DFT results

compound & symmetry & case & method & remark & electron affinity [eV] & experimental value \\
\hline
PbSnSeTe & R3m & (11-20)-oriented surface, 6.7 Å thick film & PBEsol & - & 4.08 & - \\
theta-Al2O3 & - & (100)-oriented surface, 5.8 Å thick film & RPBE & - & 2.63 & Al2O3 (phase not stated): electron affinity 1.92 eV \\
wurtzite InAs & - & (10-10)-oriented surface, 11.2 Å thick film & r2SCAN & - & 4.22 & InAs (cubic, F-43m): electron affinity 4.9 eV \\
TiTaO4 & I41md & (110)-oriented surface, 9.5 Å thick film & PBEsol & - & 4.47 & - \\
In3Ga2As5 & Imm2 & (100)-oriented surface, 8.4 Å thick film & PBE0 & - & 3.42 & - \\
Sc3AlN4 & P21/m & (010)-oriented surface, 6.2 Å thick film & PBEsol & - & 2.59 & - \\
BiCuSeO & P4/nmm & (100)-oriented surface, 3.9 Å thick film & LDA & - & 3.62 & - \\
B1 YN & - & (001)-oriented surface, 12.3 Å thick film & PBEsol & - & 3.13 & - \\
WMoTe4 & Cm & two-dimensional (2D) nanosheet, layer count 1 & LDA & - & 3.89 & - \\
ScBiSb2Te6 & Pm & sheet, 2 layers & PBE+D3(BJ) & doubtful & 4.95 & - \\
CaCuP & P63/mmc & (11-20)-oriented surface, 4.0 Å thick film & rev-vdW-DF2 & - & 3.24 & - \\
Zn4SSe2Te & P3m1 & (11-20)-oriented surface, 10.2 Å thick film & r²SCAN+rVV10 & - & 3.64 & - \\
zinc-blende GaP & F-43m & (110)-oriented surface, 7.7 Å thick film & PW91 & - & 4.11 & electron affinity 3.45 eV (single crystal, (110) face, cleaved surface, approximate preliminary value, photoemission) \\
GeSiO4 & C2 & (001)-oriented surface, 6.3 Å thick film & RPBE & - & 4.42 & - \\
GeSb2Se4 & R-3m & (11-20)-oriented surface, 3.9 Å thick film & r2SCAN & - & 3.96 & - \\
ScGaN2 & P3m1 & (11-20)-oriented surface, 8.4 Å thick film & PBE & - & 2.15 & - \\
Sc4SeS5 & - & neutral S-site vacancy (V_S) (site 1 of 5) in a sheet, supercell of 30 atoms & HSE06 & doubtful & 4.89 & - \\
GaAl2PAs2 & P3m1 & (11-20)-oriented surface, 4.0 Å thick film & LDA & - & 3.82 & - \\
GeSi2N4 & P21/m & (010) surface, 7.4 Å film & HSE06 & - & 4.46 & - \\
Al6P2As3Sb & Cm & (010) surface, 6.1 Å film & PBEsol & - & 4.46 & - \\
Ge4Si & C2/m & (100)-oriented surface, d_slab = 17.2 Å, hydrogen termination & LDA & - & 3.58 & - \\
CdBiO2Cl & - & neutral Bi-site vacancy (V_Bi) in a sheet, supercell of 20 atoms & PBEsol & doubtful & 6.31 & - \\
Li2GaAlO4 & C2/m & (010)-oriented surface, 5.8 Å thick film & HSE06@PBE & - & 2.83 & - \\
InAlPAs & R3m & (11-20)-oriented surface, 4.1 Å thick film & PBEsol & - & 3.70 & - \\
Cs2MgCdBr6 & P-3m1 & (10-10)-oriented surface, 19.7 Å thick film & r2SCAN & - & 2.11 & - \\
AlIn2GaSe4 & - & two-dimensional (2D) nanosheet & AM05 & doubtful & 4.26 & - \\
Janus PtSSe & P3m1 & two-dimensional (2D) nanosheet, layer count 1 & LDA & doubtful & 5.08 & - \\
InAl2P2As & Imm2 & (100)-oriented surface, 4.0 Å thick film & PBE & - & 3.81 & - \\
ZnSiCS & - & (11-20) surface slab, thickness: approx. 8 Å, indexing: ordered cell, substitution: O for outermost S & PBEsol & - & 4.07 & - \\
Ge-IV & - & (110)-oriented surface, d_slab = 4.9 Å, hydrogen termination & PBEsol & - & 3.44 & - \\
Al3InN4 & Cm & (010)-oriented surface, 8.0 Å thick film & r2SCAN & - & 3.58 & - \\
Ba6SiGeI4 & Fdd2 & (010) surface, 3.6 Å film & PW91 & - & 1.00 & - \\